Within DFT (PBEsol), a neutral missing S atom (site 4 of 4) in Cd$_5$HgS$_4$Te$_2$ (P1) (cell size N$_{atoms}$ = 24) is found to have a calculated widest gap near the Fermi level of 0.589 eV and a calculated gap between filled and empty levels of 0.589 eV.

Within PET-OMAD-S (machine-learned potential), As on the Se site (site 1 of 3) in TaSn$_2$S$_3$Se$_3$ (P3m1) (1 in every 12 substituted) (remark: doubtful: it includes the strain energy of another functional's geometry) is found to have a substitution energy of 1.5 eV.